Calculated properties

the reaction MoCp2(NH)* → MoCp(NH)* + (Cp)* on Mo/N-terminated β-Mo2N(001); rev-vdW-DF2 (remark: this method puts whole depositions too far uphill; the program warned about an electronic state); reaction energy with each species adsorbed separately -0.93 eV
reaction CoCp(CO)2* → Co(cyclo[CCHCHCHCH])(CO)2* + H* on Al/Co-terminated CoAl(110); rev-vdW-DF2 (remark: this method puts whole depositions too far uphill; the program warned about an electronic state); reaction energy with each species adsorbed separately -0.42 eV
the reaction Rh(C2H5)* → Rh* + C2H5* on Al/Rh-terminated RhAl(110); r2SCAN+rVV10//rev-vdW-DF2 (remark: this method puts whole depositions too far uphill); reaction energy with each species adsorbed separately 0.54 eV
surface reaction SiHF2_ads → SiF2_ads + H_ads on NiSi(010) terminated by both Ni and Si atoms (axis convention b < a < c); rev-vdW-DF2 (remark: not checked against measurements); reaction energy with each species adsorbed separately -0.39 eV
Si32P4O74 supercell representing PSG with Si/P = 8, reaction P-O + HF → P-F + H-O of one molecule with one P-O bond, for one 1.55 Å bond taken as typical, with O (linking 1 P and 1 Si at 147°) displaced from the attacked P (4-fold coordinated by O); PBE0-D3(BJ) on r2SCAN+rVV10 geometries (remark: the same calculation in r2SCAN+rVV10 missed its lab check on reaction energies; the glass is a bond-switching model); reaction energy relative to the gas-phase molecule and the pristine glass (negative = exothermic) 0.02 eV
reaction Al(iPr-amd)I* → Al(iPr-amd)* + I* on Al/Ni-terminated NiAl(110), iPr-amd: N,N'-diisopropylacetamidinate; rev-vdW-DF2 (remark: this method puts whole depositions too far uphill; a bond is so stretched that an adsorbate may be little more than its pieces); reaction energy with each species adsorbed separately -0.07 eV
Si(100)-(2×1) with Cl-Si-Si-Cl surface dimers (one Cl per dimer atom), reaction SiH4 → SiH3* + H* (opening one of the surface's Si-Si bonds), 1.18 nm² supercell; HSE06-D3(BJ)//r2SCAN+rVV10 (remark: not checked against measurements); adsorbed-product state energy with respect to the isolated reactants 0.38 eV
methylated amorphous SiO2 with 2.8 Si-CH3/nm² and 1.4 OH/nm² (model of SiOCH), reaction O-H* + MoOCl4 → O-MoOCl3* + HCl, 1.45 nm² supercell; rev-vdW-DF2//r2SCAN+rVV10 (remark: not checked against measurements; one patch of a glass that a learned potential made; the slab may have a lower form); adsorbed-product state energy with respect to the isolated reactants -0.37 eV; reaction energy including product desorption, relative to the separated reactants -0.21 eV; reaction energy for desorption of the gaseous product 0.17 eV
the reaction Ti(NH3)Br4* → Ti(NH3)Br3* + Br* on N/Ti-terminated TiN(100); optB88-vdW//rev-vdW-DF2 (remark: this method puts whole depositions too far uphill); reaction energy with each species adsorbed separately 0.51 eV
hydrogenated amorphous silicon carbonitride (a-SiCN:H, 21 at.% H, Si46N32C26H28 cell), reaction Si-C + HF → Si-F + H-C of one molecule with one Si-C bond, at one 2.03 Å Si–C bond selected for a low transition-state energy, attacked Si coordinated by 2 N and 2 C, leaving C by 4 Si at 112°, 121° and 131° to that bond; PBE0-D3(BJ) on r2SCAN+rVV10 geometries (remark: the same calculation in r2SCAN+rVV10 missed its lab check on reaction energies; the glass is a bond-switching model; this glass's gap and easiest reactions may be those of defects); reaction energy relative to the gas-phase molecule and the pristine glass (negative = exothermic) -1.75 eV
a-InGaZnO4 with 6.9 OH/nm², reaction O-H* + WF6 → O-WF5* + HF (first ligand exchange), 1.16 nm² surface cell; HSE06-D3(BJ)//r2SCAN+rVV10 (remark: not checked against measurements; one patch of a glass that a learned potential made); energy change from the separated reactants to the separated products, at the energetically preferred site found -1.14 eV
elementary step CHCHCHCHCH* + O* → CHCHCHCHC* + OH* on Rh(111); optB88-vdW//rev-vdW-DF2 (remark: not checked against measurements); reaction energy with each species adsorbed separately 0.05 eV